Task: estimate the DFT (r2SCAN) result for a (10-2)-oriented surface of Ca5Si2O8(O2) [P21/c, No. 14] (remark: may be polar).
Answer: surface energy 1.15 J/m2

Task: estimate the DFT (r2SCAN) result for KSr7Al4Nb4O24 [P-43m].
Answer: volume 11.8 Å³/atom

Q: What does DFT (r2SCAN) give for Ag3Ge5P6 [I-43m, No. 217]?
A: The magnetic moment is 0.00 μB/atom.

Task: estimate the DFT (r2SCAN) result for PaSiSe [Pnma, No. 62].
Answer: bulk modulus 94 GPa

Q: What does DFT (r2SCAN) give for a (213)-oriented surface of SrCu9Si4 [I4/mcm, No. 140]?
A: The surface energy is 1.54 J/m2.

Q: What does DFT (r2SCAN) give for a (10-18)-oriented surface of HfTi2N3 [P63/mmc, No. 194]?
A: The work function is 3.56 eV.

Task: estimate the DFT (r2SCAN) result for a (201)-oriented surface of orthorhombic TiNiSi [Pnma, No. 62] (spin-unpolarized).
Answer: surface energy 2.62 J/m2

Q: What does r2SCAN+rVV10 give for a (201)-oriented surface of Hg2Zn2TeSe3 [C2, No. 5]?
A: The ionization potential is 5.62 eV.

Task: estimate the r2SCAN+U result for Ba18NiHf8O36 [I4/mmm] (element: O).
Answer: energy of a vacancy of O in a face 0.95 eV

Task: estimate the DFT (PBEsol) result for the (10-11) surface of AlTi2TaN4 [P63/mmc].
Answer: surface energy 2.12 J/m2

Q: What does r2SCAN+rVV10 give for the (110) surface of In4SbAs3 [Cmcm]?
A: The ionization potential is 5.08 eV.

Q: What does DFT (PBEsol) give for LaCo2Al9 [P6/mmm, No. 191]?
A: The magnetic moment is 0.00 μB/atom.